DFT results

Crystal & System & Functional & Remark & Result \\
\hline
Si0.5Ge0.5(100), with OH on each dimer's Si and H on its Ge, on alternate sides of the row, after replacing 2.4 OH per nm² by Cl & reaction OH(surface) + HCl(g) → Cl(surface) + H2O(g), 1.23 nm² surface cell & HSE06//r²SCAN+rVV10 & r2SCAN+rVV10 missed its lab check on metals; one random arrangement of the alloy & cumulative average reaction energy up to this coverage, starting from zero -0.23 eV; ΔE$_{r}$ averaged over the coverage interval starting at 1.6 nm⁻² and ending at this coverage -0.22 eV \\
previously adsorbate-free (110) face of InP loaded with 8.2 HCl per square nanometer & reaction HCl(g) → HCl(surface, split or whole), 1.47 nm² surface cell & rev-vdW-DF2//r²SCAN+rVV10 & r2SCAN+rVV10 missed its lab check on metals; a rebuilt layer, which a real surface needn't reach & cumulative average reaction energy up to this coverage, starting from zero -1.02 eV; ΔE$_{r}$ averaged over the coverage interval starting at 6.1 nm⁻² and ending at this coverage -0.59 eV \\
initially bare Ir(111), after adsorbing 3.9 Br per nm² & reaction HBr(g) → Br(surface) + 1/2 H2(g), 0.76 nm² cell & RPBE//r²SCAN+rVV10 & r2SCAN+rVV10 missed its lab check & cumulative average reaction energy up to this coverage, starting from zero -0.68 eV \\
Rh(111) surface carrying 8.0 adsorbed hydrogen atoms per nm², with no termination before adsorption & reaction H(g) → H(surface), 0.75 nm² surface cell & r²SCAN+rVV10 & this method missed its lab check; its electronic state is in doubt; r2SCAN+rVV10's magnetism here may be an artefact & cumulative average reaction energy up to this coverage, starting from zero -2.95 eV \\
hydroxylated monoclinic HfO2(-111), with 2.3 terminal OH and 2.3 bridging OH per nm², after adsorbing 3.1 HF per nm² & reaction HF(g) → HF(surface, split or whole), 1.31 nm² cell & r²SCAN+rVV10 & not checked against measurements & cumulative average reaction energy up to this coverage, starting from zero -1.88 eV; ΔE$_{r}$ averaged over the coverage interval starting at 1.5 nm⁻² and ending at this coverage -1.83 eV \\
F-substituted α-cristobalite SiO$_{2}$(101) (4.9 F/nm² before substitution, 1.2 O/nm² removed, 2 F added per O removed) & reaction O(surface) + F2(g) → 2 F(surface) + 1/2 O2(g), 1.63 nm² surface cell & rev-vdW-DF2//r²SCAN+rVV10 & not checked against measurements & cumulative average reaction energy up to this coverage, starting from zero -3.74 eV \\
initially bare m-ZrO$_{2}$(-111) after adsorption of 1.5 HCl/nm² & reaction HCl(g) → HCl(surface, split or whole), 1.33 nm² surface cell & rev-vdW-DF2//r²SCAN+rVV10 & not checked against measurements & cumulative average reaction energy up to this coverage, starting from zero -1.86 eV; ΔE$_{r}$ averaged over the coverage interval starting at 0.8 nm⁻² and ending at this coverage -1.85 eV \\
rearranged form of amorphous InGaZnO4 with OH, after replacing 5.2 OH per nm² by Cl & reaction OH(surface) + 1/2 Cl2(g) → Cl(surface) + 1/2 O2(g) + 1/2 H2(g), 1.16 nm² cell & HSE06//r²SCAN+rVV10 & not checked against measurements; a rebuilt layer, which a real surface needn't reach; one patch of a glass that a learned potential made & cumulative average reaction energy up to this coverage, starting from zero 1.12 eV \\
initially bare Cu(110), after adsorbing 1.4 S per nm² & reaction S(g) → S(surface), 0.72 nm² cell & rev-vdW-DF2//r²SCAN+rVV10 & r2SCAN+rVV10 missed its lab check & cumulative average reaction energy up to this coverage, starting from zero -4.91 eV \\
H-terminated Si(100)-(2×1), one H per dimer atom, after substituting F for 3.4 H per nm² & reaction H(surface) + 1/2 F2(g) → F(surface) + 1/2 H2(g), 1.18 nm² surface cell & rev-vdW-DF2//r²SCAN+rVV10 & r2SCAN+rVV10 missed its lab check on metals & cumulative average reaction energy up to this coverage, starting from zero -3.68 eV \\
Cl-adsorbed NiAl(110) (θ = 1.1 Cl/nm², initially adsorbate-free surface) & reaction 1/2 Cl2(g) → Cl(surface), 0.92 nm² surface cell & r²SCAN+rVV10 & this method missed its lab check & cumulative average reaction energy up to this coverage, starting from zero -2.10 eV \\
2D MoS$_{2}$ (one monolayer thick) after uptake of 11.5 H atoms per nm² & reaction 1/2 H2(g) → H(surface), 1.40 nm² surface cell & rev-vdW-DF2//r²SCAN+rVV10 & not checked against measurements; a rebuilt layer, which a real surface needn't reach & cumulative average reaction energy up to this coverage, starting from zero 0.85 eV; ΔE$_{r}$ averaged over the coverage interval starting at 8.6 nm⁻² and ending at this coverage 0.72 eV \\